We ran RPBE ΔSCF on r²SCAN+rVV10 geometries on a C atom (in C2H6N; bonded to 3 H and N; one of 2 alike) of reacted Ta(NMe2)5 (split into C8H24N4Ta (on Ni and Si) and C2H6N (on Ni and Si)) on bare NiSi(010), in the setting Pnma, whose b is the shortest axis (coverage 0.44 per nm²) (remark: not checked against measurements; the thin slab distorts; the surface is metastable, as it has a lower form; other products may be lower) and found that its C 1s BE shift (adsorbate-free surface WF added, ref. C bonded to 3 H and N in PDMAT gas) is -0.34 eV.

When a C atom (in C12H33HfN4; bonded to 3 H and N; C-N 1.47 Å) of reacted Hf(NEtMe)4 (turned into C12H33HfN4 (with H from the slab, on Hf and O)) on hydroxylated m-HfO₂(1̄11) with 2.3 terminal OH, 2.3 bridging OH and 2.3 H₂O per nm² (coverage 0.76 × 10¹⁴ cm⁻²) is calculated with HSE06 ΔSCF on r²SCAN+rVV10 geometries (remark: not checked against measurements; other products may be lower), the C 1s binding-energy shift relative to gas-phase Hf(NEtMe)4 (C bonded to 3 H and N), averaged over 4 atoms of this kind is 0.00 eV.

When a C atom (bonded to 3 H and C) of intact adsorbed acetic acid on bare, unpassivated (110) In₀.₅Ga₀.₅As (coverage 0.69 × 10¹⁴ cm⁻²) is calculated with r²SCAN ΔSCF on r²SCAN+rVV10 geometries (remark: not checked against measurements; the alloy is an ordered stand-in), the C 1s binding energy shift relative to C bonded to 3 H and C in gas-phase AcOH is -0.83 eV, the C 1s chemical shift in the initial-state approximation, referenced to carbon bonded to 3 H and one C in the free AcOH molecule is 0.90 eV and the final-state contribution to the C 1s core-level shift relative to C bonded to 3 H and C in gas-phase AcOH is -1.73 eV.

We ran r²SCAN ΔSCF on r²SCAN+rVV10 geometries on a C atom (in a molecule with no bond to the surface; bonded to H, C and N; one of 2 alike) of intact adsorbed 1,3-dimethylimidazol-2-ylidene on OH/H-terminated Si(100)-(2×1) (one of each per dimer, all OH on the same side of the dimer row) (coverage 0.85 × 10¹⁴ cm⁻²) (remark: not checked against measurements; the surface is metastable, as it has a lower form; at best metastable, as a reacted form is lower) and found that its core-level C 1s binding-energy shift (relative to C bonded to H, C and N in gaseous IMe) is 0.33 eV, its initial-state part of the C 1s shift (relative to C bonded to H, C and N in gaseous IMe) is 1.40 eV and its final-state (screening) part of the C 1s shift (relative to C bonded to H, C and N in gaseous IMe) is -1.07 eV.

When a C atom (in a molecule with no bond to the surface; bonded to 3 C and Ru; one of 3 alike) of intact adsorbed (2,4-dimethylpentadienyl)(ethylcyclopentadienyl)ruthenium on hydroxylated α-Al2O3(0001), with 15.3 bridging OH per nm² (coverage 0.73 per nm²) is calculated with r²SCAN ΔSCF on r²SCAN+rVV10 geometries (remark: not checked against measurements), the core-level C 1s binding-energy shift (relative to C bonded to 3 C and Ru in gaseous Ru(EtCp)(dmpd), a mean over 3 such atoms) is -0.78 eV, the initial-state part of the C 1s shift (relative to C bonded to 3 C and Ru in gaseous Ru(EtCp)(dmpd), a mean over 3 such atoms) is -0.13 eV and the final-state (screening) part of the C 1s shift (relative to C bonded to 3 C and Ru in gaseous Ru(EtCp)(dmpd), a mean over 3 such atoms) is -0.65 eV.

We ran PBEsol ΔSCF on r²SCAN+rVV10 geometries on a C atom (bonded to H, 2 C and Ru; one of 4 alike) of intact adsorbed tricarbonyl(1,3-cyclohexadiene)ruthenium on bare TiN(100) (coverage 0.86 per nm²) (remark: not checked against measurements; the hole is probably overscreened in this small cell; a charge-transfer final state, so the main line may lie higher) and found that its core-level C 1s binding-energy shift (relative to C bonded to H, 2 C and Ru in gaseous Ru(chd)(CO)3, a mean over 4 such atoms, after adding the adsorbate-free surface's work function) is -2.96 eV.

We ran r²SCAN ΔSCF on r²SCAN+rVV10 geometries on a C atom (in a molecule with no bond to the surface; bonded to N and 2 C; C-N 1.36 Å, C-C 1.40 to 1.41 Å) of intact adsorbed benzotriazole on Ru(0001), with a full layer of H in fcc hollows (coverage 0.99 per nm²) (remark: not checked against measurements; a charge-transfer final state, so the main line may lie higher) and found that its core-level C 1s binding-energy shift (relative to C bonded to N and 2 C in gaseous benzotriazole, 1.36, 1.39 and 1.41 Å from its heavy neighbours, after adding the adsorbate-free surface's work function) is -1.18 eV and its final-state (screening) part of the C 1s shift (relative to C bonded to N and 2 C in gaseous benzotriazole, 1.36, 1.39 and 1.41 Å from its heavy neighbours, after adding the adsorbate-free surface's work function) is -1.56 eV.

When a C atom (in C5H5Co; bonded to H, 2 C and Co; one of 5 alike) of the adsorbed product of the step CoCp2 → Co(C5H5)* + C5H5* on bare W(110) slab (coverage 0.88 × 10¹⁴ cm⁻²) is calculated with PBEsol ΔSCF on r²SCAN+rVV10 geometries (remark: not checked against measurements; the product may have lower forms), the XPS chemical shift of C 1s vs. C bonded to 4 H in CH₄(g) (adsorbate-free surface work function added) is -1.37 eV.